First-principles data

GGA-PBEsol gives Ge-doped rutile TiO₂ (1 Ge replacing Ti in 16 formula units) (no external stress) (remark: not checked against measurements) an energy above the phase-separated mixture of 0.937 rutile TiO₂ and 0.063 rutile GeO₂ of 9.6 meV per formula unit.